DFT results

CuSi [Immm] was studied in DFT-HSE06 (remark: doubtful: it includes the strain energy of another functional's geometry), where its formation enthalpy equals 0.1 eV/atom.
Within optB88-vdW, ordered Sr0.5Ca0.5PtO3 [C2/m] (remark: doubtful: it includes the strain energy of another functional's geometry) is found to have a formation enthalpy of -1.9 eV/atom.
MoRh3Pt4 [I4/mmm] was studied in WC (remark: doubtful: it includes the strain energy of another functional's geometry), where its formation enthalpy equals -0.1 eV/atom.
PtMn7 [P-6m2] was studied in RPA@PBEsol (remark: doubtful: it includes the strain energy of another functional's geometry), where its formation enthalpy equals 0.0 eV/atom.
Within TM, CaPdP [P63/mmc] is found to have a formation enthalpy of -0.9 eV/atom.
Y2ScGaN4 [Fmmm] was studied in RPA@r²SCAN, where its formation enthalpy equals -1.4 eV/atom.
HfWS2Se2 [Cm] was studied in r²SCAN+rVV10, where its formation enthalpy equals -1.0 eV/atom.
Ta3Mo5 [R32] was studied in TM, where its formation enthalpy equals 0.0 eV/atom.
YMn2Co2 [I4/mmm] was studied in MACE-MPA-0 (machine-learned potential) (remark: not the ground state), where its formation enthalpy equals 0.0 eV/atom.
Within DFT-PBEsol, SrCoRh4P2 [Immm] is found to have a formation enthalpy of -0.7 eV/atom.
AlGaB4 [Fddd] was studied in DFT-PBEsol, where its formation enthalpy equals 0.1 eV/atom.
Within rVV10, C10H4Cl2N4S4 [P2_1/c] is found to have a formation enthalpy of 0.1 eV/atom.
Within LAK, TiWAs [P-62m] is found to have a formation enthalpy of -0.4 eV/atom.
TiRuRhB [F-43m] was studied in WC (remark: doubtful: it includes the strain energy of another functional's geometry), where its formation enthalpy equals -0.4 eV/atom.
Within DFT-PBEsol, LaNi2B2C (lanthanum nickel borocarbide) [I4/mmm] is found to have a formation enthalpy of -0.5 eV/atom.
Hf2CoN2 [I4/mmm] was studied in MACE-MPA-0 (machine-learned potential), where its formation enthalpy equals -1.4 eV/atom.
Within BEEF-vdW, RhPdNi2Ga2 [P4mm] is found to have a formation enthalpy of -0.4 eV/atom.
Within DFT (LDA), TaMo2S3Se3 [Cm] (remark: doubtful: it includes the strain energy of another functional's geometry) is found to have a formation enthalpy of -1.0 eV/atom.
In4PN2Sb [I-4] was studied in DFT-r2SCAN, where its formation enthalpy equals -0.1 eV/atom.
Within r²SCAN+rVV10, TiTaFeRh [F-43m] is found to have a formation enthalpy of -0.3 eV/atom.
Within DFT-r2SCAN, Si3CSe8 [C2] is found to have a formation enthalpy of -0.1 eV/atom.
Within r²SCAN+rVV10, GePb10C3 [R3m] (remark: doubtful: it includes the strain energy of another functional's geometry) is found to have a formation enthalpy of 0.8 eV/atom.
LiHg2GaTe4 [I-42m] was studied in DFT-PBEsol, where its formation enthalpy equals -0.4 eV/atom.
BrI [Cmcm] (Cmc21 symmetry before relaxation) was studied in rev-vdW-DF2, where its formation enthalpy equals -0.4 eV/atom. When BrI (Cmc21) is measured, the formation enthalpy is -10.5 kJ/mol (298 K).